We ran DD-PBE0 on HSE06 geometries on the F-O pair (F_{C}–Oᵢ) in 4H-SiC (4H polytype, charge 0, spin 1/2, on the quasi-cubic site of C, about Cs symmetry, nucleus: Si with 4 C at 1.87 to 1.90 Å, 3.06 Å from the atom with the most spin) (remark: probably depends on the cell's size; the isotropic part lacks core polarization) and found that its isotropic ²⁹Si hyperfine coupling a is -24.0 MHz and its axial ²⁹Si hyperfine coupling b (A∥ = a + 2b) is -1.88 MHz.
When C on Si's site next to Pt on Si's site in diamond cubic Si (Fd-3m) (charge -1, spin 1/2, about Cs symmetry, nucleus: Si with 4 Si at 2.35 to 2.39 Å, 5.44 Å from the atom with the most spin) is calculated with r2SCAN on HSE06 geometries (remark: the isotropic part lacks core polarization), the isotropic ²⁹Si hyperfine coupling a is -41.5 MHz and the axial ²⁹Si hyperfine coupling b (A∥ = a + 2b) is -1.97 MHz.
We ran HSE06 on Pt on Si's site in beta-Si3N4 (P63/m) (charge +1, spin 1/2, about Cs symmetry, nucleus: Si with 4 N at 1.72 to 1.73 Å, 3.15 Å from the atom with the most spin, mean of 2 alike) (remark: the isotropic part lacks core polarization) and found that its isotropic ²⁹Si hyperfine coupling a is -12.8 MHz and its axial ²⁹Si hyperfine coupling b (A∥ = a + 2b) is -1.61 MHz.
We ran r2SCAN on HSE06 geometries on As on Si's site next to interstitial O in α-quartz SiO2 (P3221) (charge 0, spin 1/2, about C1 symmetry, nucleus: Si with 4 O at 1.61 Å, 3.25 Å from the atom with the most spin) (remark: the isotropic part lacks core polarization) and found that its isotropic ²⁹Si hyperfine coupling a is 0.25 MHz and its axial ²⁹Si hyperfine coupling b (A∥ = a + 2b) is -0.41 MHz.
We ran r2SCAN on HSE06 geometries on the F-vacancy pair (F_{O}–V_{Si}) in sinoite (Si₂N₂O) (charge -1, spin 1, about C1 symmetry, nucleus: Si with 1 O at 1.63 Å and 3 N at 1.69 to 1.74 Å, 1.69 Å from the atom with the most spin) (remark: the isotropic part lacks core polarization) and found that its isotropic ²⁹Si hyperfine coupling a is 15.7 MHz and its axial ²⁹Si hyperfine coupling b (A∥ = a + 2b) is -1.08 MHz.
We ran HSE06 on interstitial C (Cᵢ) in zinc-blende SiGe (an ordered alloy, charge +1, spin 1/2, about C2v symmetry, nucleus: Si with 4 Ge at 2.33 to 2.41 Å, 3.49 Å from the atom with the most spin, mean of 2 alike) (remark: sensitive to the k-mesh; rough, as it's sensitive to the k-mesh; the isotropic part lacks core polarization) and found that its isotropic ²⁹Si hyperfine coupling a is -31.2 MHz and its axial ²⁹Si hyperfine coupling b (A∥ = a + 2b) is -4.69 MHz.